Calculated properties

Task: estimate the ωB97M-V/SMD//B3LYP-D4 result for Y(OH)F(H2O)-OY(OH)2(H2O)(aq) (before any attack on the bond shown by the dash, its lowest tautomer has a proton moved).
Answer: Wiberg bond order between the central Y and the leaving O 0.48, IAO atomic charge at the Y centre 1.62 e, leaving O atom charge (IAO) -0.84 e, HOMO level -10.507 eV and orbital energy of the possibly diffuse LUMO 0.458 eV

Q: What does r2SCAN + Landauer transport give for Cl substituting for Si at the Σ11 (113)[1-10] symmetric tilt grain boundary in fluorite CoSi2 (solute coverage 2.13 atoms/nm²) (remark: this method missed its lab check on pure metals' clean boundaries; may not be converged)?
A: The RA_doped − RA_clean is 0.17 fΩ m², the RA product is 2.15 fΩ m², the average reflection probability R is 63.3 % and the Landauer conductance per unit cross-sectional area is 0.2942 ×10¹⁵ S/m².

Q: What does PBEsol give for wurtzite GaN containing 8.33 at.% indium relative to total cations (unstressed, disorder represented by a single Ga44In4N48 quasirandom cell) (remark: the same calculation in r2SCAN+rVV10 missed its lab check)?
A: The ε∞,⊥ is 6.06 and the out-of-plane optical dielectric constant (parallel to c) is 6.25.

Task: estimate the CCSD(T)//ωB97X-D3(BJ) result for the gas-phase dissociative electron attachment e⁻ + Al(nPr)Cl → AlCl⁻ + nPr (remark: not checked against measurements).
Answer: thermodynamic energy threshold E_thr at 0 K 1.11 eV